We ran HSE06 on v(Zr)^{×} (site 2 of 3) in trigonal HfZr3Sb2As2 (#156) (vs. pure elements, 32 atoms/cell) (remark: doubtful: it includes the strain energy of another functional's geometry) and found that its formation enthalpy is 3.25 eV.